First-principles data

According to r2SCAN with half a core hole, an O atom (of a hydroxyl; neighbours Zn at 2.10 Å (which has 4 O), In at 2.17 Å (5 O), In at 2.65 Å (6 O); H at 0.974 Å; 0.97 Å from the defect) at interstitial H (charge +1; as a hydroxyl; nearest metals Ga at 2.4 Å, Zn at 2.5 Å, In at 2.6 Å, In at 3.1 Å and Zn at 3.1 Å) in amorphous InGaZnO4 generated with a cooling rate of 3 K/ps (remark: such values missed their lab check; a learned potential made the glass) has a change in oxygen K-edge X-ray absorption onset energy from that of the same atom without the defect of 1.96 eV and an O K-edge absorption centroid shift relative to the same atom without the defect of 1.12 eV.